Calculated properties

trigonal Fe2Cr (P-3m1, No. 164) by RPBE -> DOS within ~0.2 eV of E_F 0.984 states/eV per atom, ⟨v_F⟩ 3.409 10⁵ m/s, DOS spin polarization near E_F 17.72 %, largest single-site spin moment (m_max) 2.012 μB
WGeSi, thin film exposing the (100) face, ≈8-Å-thick layer by DFT (PBEsol) -> DOS within ~0.2 eV of E_F 0.552 states/eV per atom
MnP-type PtSi, (001) face, d_slab = 6.0 Å by DFT (PBE) -> DOS within ~0.2 eV of E_F 0.535 states/eV per atom
monoclinic BiSn3Ni3 (Cm, No. 8), (010) face, d_slab = 6.1 Å by DFT (r2SCAN) -> DOS within ~0.2 eV of E_F 0.600 states/eV per atom
trigonal Ti2ZrN3 (P-3m1, No. 164), (10-10) face, d_slab = 10.6 Å by DFT (r2SCAN) -> DOS within ~0.2 eV of E_F 0.438 states/eV per atom
rock-salt InAs (Fm-3m), (001) surface, 11.5 Å film by PBE+D3(BJ) -> DOS within ~0.2 eV of E_F 0.531 states/eV per atom
trigonal Ge3C (P3m1, No. 156), (11-20) face, d_slab = 5.5 Å by DFT-LDA (remark: doubtful) -> DOS within ~0.2 eV of E_F 0.129 states/eV per atom
InGaTe2 (R-3m) by BLYP -> DOS within ~0.2 eV of E_F 0.430 states/eV per atom, ⟨v_F⟩ 8.955 10⁵ m/s
rhombohedral TaTiC (R3m, No. 160), (11-20) face, d_slab = 6.2 Å by DFT (PBE) -> DOS within ~0.2 eV of E_F 0.902 states/eV per atom
epsilon-Ti2N by DFT (PBE) -> DOS within ~0.2 eV of E_F 0.493 states/eV per atom
tetragonal NiLiO2 (I4_1/amd, No. 141), (001) face, d_slab = 8.3 Å by DFT (PBEsol) -> DOS within ~0.2 eV of E_F 0.529 states/eV per atom
Sn, (100) film, about 12 Å thick, with In for the outermost Sn by DFT (PBE) (remark: doubtful: the k-mesh, or the interpolation on it, may be too coarse) -> DOS within ~0.2 eV of E_F 0.541 states/eV per atom
orthorhombic MoWVSi6 (Fmm2, No. 42), (100) face, d_slab = 4.5 Å by r²SCAN+SOC -> DOS within ~0.2 eV of E_F 0.637 states/eV per atom
NaSnS2 (R-3m) by DFT (PBEsol) -> DOS within ~0.2 eV of E_F 0.517 states/eV per atom, ⟨v_F⟩ 3.628 10⁵ m/s
rock-salt InN (Fm-3m, No. 225), (110) face, d_slab = 9.8 Å by DFT (PBE) -> DOS within ~0.2 eV of E_F 0.157 states/eV per atom
WC-type MoN (P-6m2), (11-20) surface, 8.6 Å film by PW91 -> DOS within ~0.2 eV of E_F 0.623 states/eV per atom
orthorhombic PtTiGe2 (Pmc2_1, No. 26), (010) face, d_slab = 6.5 Å by DFT (PBE) -> DOS within ~0.2 eV of E_F 0.713 states/eV per atom
tetragonal NiCoSi4 (P4/mmm, No. 123), (101) face, d_slab = 12.3 Å by DFT-LDA -> DOS within ~0.2 eV of E_F 0.253 states/eV per atom
WRuP2 (Pmn21) by DFT (PBEsol) -> DOS within ~0.2 eV of E_F 0.597 states/eV per atom
cubic Te (Pm-3m, No. 221), (001) face, d_slab = 12.8 Å by DFT (PBE) -> DOS within ~0.2 eV of E_F 0.572 states/eV per atom
tetragonal Al2NiRu (P4/mmm, No. 123), (110) face, d_slab = 10.5 Å by DFT-LDA -> DOS within ~0.2 eV of E_F 0.520 states/eV per atom
γ′-GaNi3, (111) face, d_slab = 4.1 Å by DFT (PBE) -> DOS within ~0.2 eV of E_F 1.280 states/eV per atom, DOS spin polarization near E_F -58.02 %, largest single-site spin moment (m_max) 0.389 μB
orthorhombic NbTi4N5 (Immm, No. 71), (001) face, d_slab = 15.0 Å by DFT (PBEsol) -> DOS within ~0.2 eV of E_F 0.422 states/eV per atom
ThCd3 (P63/mmc), (0001) surface, 4.9 Å film by DFT (PBEsol) (remark: doubtful) -> DOS within ~0.2 eV of E_F 1.320 states/eV per atom